Computed values

HISS gives the (100) surface of AgSbS2 (space group Pnma) (6.2 Å film) an EA of 5.20 eV.
HSE12 predicts that the (11-20) facet of rhombohedral ordered Sn0.2Ge0.8Se0.4Te0.6 (space group R3m) (d_slab = 6.2 Å) (remark: doubtful: the cell's symmetry or starting geometry may have kept it from a lower structure) has an EA of 4.09 eV.
HSE12 predicts that the (11-20) facet of rhombohedral ordered Cd0.75Hg0.25S0.5Se0.5 (space group R3m) (d_slab = 10.5 Å) has an EA of 4.22 eV.
HSE12s predicts that the (11-20) facet of rhombohedral Fr1 Lu1 Se2 (space group R-3m) (d_slab = 8.2 Å) has an EA of 1.95 eV.
r²SCAN predicts that the (110) facet of cubic Ba1 K1 Sb1 (space group F-43m) (d_slab = 11.5 Å) has an EA of 1.94 eV.
HSE gives the (100) facet of orthorhombic ordered Mg0.5Hg0.5S (space group Pna2_1) (d_slab = 10.6 Å) an EA of 4.01 eV.
GGA-PBEsol gives the (11-20) surface of Na3LaCl6 (space group R-3) (7.0 Å film) an EA of 2.57 eV.
MS2 gives the (010) facet of orthorhombic ordered Mg0.5Cd0.5S (space group Pmmn) (d_slab = 13.2 Å) an EA of 3.85 eV.
r²SCAN gives the (100) surface of NaAg2AsO4 (space group I-42m) (12.3 Å film) an EA of 5.15 eV.
MS0 gives a freestanding sheet of trigonal Bi1 Br1 Po1 (space group P3m1) (N = 2 layers) (remark: doubtful) an EA of 3.83 eV.
HSEsol gives the (001) surface of celestine (SrSO4) (space group Pnma) (10.3 Å film) an EA of 1.37 eV.
HSE12 predicts that a slab cut parallel to the (11-20) plane of Cu2 Mg1 Se2 (≈8-Å-thick layer with the outermost Se substituted by S, indices in the ordered crystal's lattice basis) has an EA of 3.30 eV.
rev-vdW-DF2 predicts that the (010) facet of monoclinic Ge3 S1 Se1 Te1 (space group Cm) (d_slab = 7.9 Å) has an EA of 4.26 eV.
r2SCAN+rVV10 predicts that the (100) facet of orthorhombic Ca1 N2 Ti1 (space group Pmmn) (d_slab = 9.0 Å) has an EA of 2.20 eV.
LDA predicts that the (010) facet of monoclinic strontium tellurate (space group P2/c) (d_slab = 12.1 Å) has an EA of 3.70 eV.
r2SCAN+D3(BJ) gives a freestanding sheet of monoclinic ordered ZrSe1.5Te0.5 (space group Cm) (1-layer) an EA of 5.07 eV.
r²SCAN gives the (100) surface of YRuO3 (space group Pnma) (8.7 Å film) an EA of 4.17 eV.
LDA gives the (11-20) surface of In2Ga2BAs5 (space group R3m) (4.0 Å film) an EA of 3.86 eV.
HSE gives the (11-20) facet of hexagonal Ba2 Cu1 Li1 P2 (space group P-6m2) (d_slab = 6.4 Å) an EA of 2.09 eV.
HSE gives the (010) facet of monoclinic Bi2 Ge2 Se5 (space group Cm) (d_slab = 8.6 Å) an EA of 4.23 eV.
HISS predicts that a freestanding sheet of trigonal ordered In0.5Ga0.5Se0.5Te0.5 (space group P3m1) (N = 2 layers) (remark: doubtful) has an EA of 4.81 eV.
HSE06+D3 predicts that a freestanding sheet of monoclinic Se2 Te1 (space group C2/m) (1-layer) has an EA of 3.65 eV.
GGA-PBEsol gives the (001) surface of EuHfS3 (space group Pnma) (12.9 Å film) an EA of 4.16 eV.
r²SCAN gives the (001) facet of beta-lithium alanate (d_slab = 13.0 Å) an EA of 2.03 eV.